Compound  Case  Functional  Remark  Result
a Si dangling bond (backed by two Si and one O) with As in place of the Si near the interface of Al2O3 on Si(001)  0.6 Å into the Si from interface 2, the lower (001) face of Si against Al2O3  DFT (r2SCAN)  one site in one model; not checked against measurements  passivation reaction energy (negative if exothermic) exchanging atoms with grey As and Si (Fermi level at mid-gap of Si) -0.97 eV
Si dangling bond (backed by three O) with As in place of the Si near the interface of SiO2 on Si0.75Ge0.25(001) strained to Si  distance from interface 2 into the amorphous SiO2: 3.6 Å  HISS  one site in one model; not checked against measurements  passivation reaction energy (negative if exothermic) exchanging atoms with grey As and Si (Fermi level at mid-gap of Si0.75Ge0.25) 1.99 eV
SiO2/Si(001) (model 3)  Si dangling bond (backed by three Si, a centre of the Pb family) with As in place of the Si near the interface, depth in Si = 0.9 Å, relative to interface 1  HISS  one site in one model; not checked against measurements  passivation reaction energy (negative if exothermic) exchanging atoms with grey As and Si (Fermi level at mid-gap of Si) -1.62 eV